First-principles data

Formula  Symmetry  Theory  Remark  Result
CsK2Au3Bi2  R-3m  SevenNet-l3i5 (machine-learned potential)  without LO-TO splitting  top optical phonon 160 cm⁻¹
VTlBa₂O₆  I4/m  r2SCAN  doubtful  mean electron mass 0.32 electron masses